First-principles data

* tetragonal ReDy₂O₅ (space group No. 87): r2SCAN (remark: 4f levels left out) theoretical minimum direct energy gap 1.34 eV, theoretical band gap with SOC 1.16 eV, theoretical SOC-corrected minimum direct gap 1.21 eV
* triclinic C₁₆H₂₄N₆O₂₂ (space group No. 2): r2SCAN+rVV10 theoretical minimum direct energy gap 2.77 eV
* monoclinic TaScMg₂N₄ (space group No. 10): HSE06 theoretical minimum direct energy gap 1.38 eV, theoretical band gap with SOC 1.38 eV, theoretical SOC-corrected minimum direct gap 1.38 eV
* cubic InKRb₂F₆ (space group No. 225): HSE06 theoretical minimum direct energy gap 7.79 eV, theoretical band gap with SOC 7.52 eV
* monoclinic UBi₂K₂S₆ (space group No. 12): r2SCAN+rVV10 theoretical minimum direct energy gap 1.08 eV, theoretical band gap with SOC 0.68 eV
* rhombohedral SrZnSe₂O₈ (space group No. 148): r2SCAN theoretical minimum direct energy gap 4.22 eV
* cubic La₃As₅O₁₂ (space group No. 217): HSE06 theoretical minimum direct energy gap 4.27 eV, theoretical band gap with SOC 4.10 eV
* monoclinic FeKGe₂O₆ (space group No. 15): HSE06 theoretical minimum direct energy gap 4.20 eV
* Na2CePrSe4 (space group P2/m): HSE06 (remark: 4f levels left out) theoretical minimum direct energy gap 2.69 eV
* monoclinic NpRb₅O₆ (space group No. 12): HSE06 theoretical minimum direct energy gap 3.29 eV, theoretical band gap with SOC 2.92 eV, theoretical SOC-corrected minimum direct gap 2.94 eV
* monoclinic HfCl₄ (hafnium(IV) chloride) (space group No. 15): HSE06 theoretical minimum direct energy gap 5.14 eV, theoretical band gap with SOC 5.04 eV, theoretical SOC-corrected minimum direct gap 5.12 eV
* triclinic Na₄TeO₅ (space group No. 2): GW (G0W0 from r2SCAN) theoretical minimum direct energy gap 5.41 eV, Z_VBM 0.77, renormalisation factor Z at the conduction-band minimum 0.84, theoretical band gap with SOC 5.27 eV, theoretical SOC-corrected minimum direct gap 5.42 eV
* orthorhombic CuYBaSeS₂ (space group No. 63): HSE06 theoretical minimum direct energy gap 2.18 eV, theoretical band gap with SOC 1.97 eV
* C20H26CoF8N4O10 (space group P-1): HSE06 theoretical minimum direct energy gap 4.81 eV
* monoclinic NiGdO₂ (space group No. 12): HSE06 theoretical minimum direct energy gap 3.03 eV
* triclinic Nb₂YO₅N (space group No. 1): r2SCAN theoretical minimum direct energy gap 2.81 eV
* RuOI2 (space group Immm): HSE06 theoretical minimum direct energy gap 0.73 eV
* orthorhombic MoFeCs₂S₄ (space group No. 70): HSE06 theoretical minimum direct energy gap 1.10 eV
* orthorhombic CuNa₂CsBr₄ (space group No. 63): HSE06 theoretical minimum direct energy gap 3.94 eV, theoretical band gap with SOC 3.92 eV
* C18H6Mg3O12 (space group R-3): HSE06 theoretical minimum direct energy gap 4.36 eV, theoretical band gap with SOC 4.33 eV
* Ba2BiSbO6 (space group Fm-3m): GW (G0W0 from r2SCAN) theoretical minimum direct energy gap 4.47 eV, Z_VBM 0.78, renormalisation factor Z at the conduction-band minimum 0.82, theoretical band gap with SOC 2.89 eV, theoretical SOC-corrected minimum direct gap 4.20 eV
* Ge3Te2Se (space group Pmmn): HSE06 theoretical minimum direct energy gap 0.60 eV, theoretical band gap with SOC 0.42 eV, theoretical SOC-corrected minimum direct gap 0.50 eV
* BaH2 (space group P63/mmc): HSE06 theoretical minimum direct energy gap 3.73 eV, theoretical band gap with SOC 2.66 eV
* monoclinic AgLaCaSe₃ (space group No. 11): HSE06 theoretical minimum direct energy gap 1.57 eV, theoretical band gap with SOC 1.56 eV
* trigonal TiPuBaO₆ (space group No. 163): HSE06 theoretical minimum direct energy gap 2.59 eV
* orthorhombic ZnNa₂S₂ (space group No. 72): HSE06 theoretical minimum direct energy gap 3.57 eV, theoretical band gap with SOC 3.56 eV
* monoclinic C₁₈H₁₄N₂O (space group No. 15): r2SCAN+rVV10 theoretical minimum direct energy gap 2.04 eV
* La2Mo2O7 (space group I41/a): HSE06 theoretical minimum direct energy gap 1.35 eV
* monoclinic Ni₃Cs₂F₈ (space group No. 12): HSE06 theoretical minimum direct energy gap 6.05 eV
* orthorhombic CuSmSrSe₃ (space group No. 63): HSE06 (remark: 4f levels left out) theoretical minimum direct energy gap 2.06 eV
* PrAl3(BO3)4 (space group C2/c): r2SCAN (remark: 4f levels left out) theoretical minimum direct energy gap 5.64 eV
* trigonal YbCdO₂H₂Br₂ (space group No. 156): HSE06 theoretical minimum direct energy gap 0.50 eV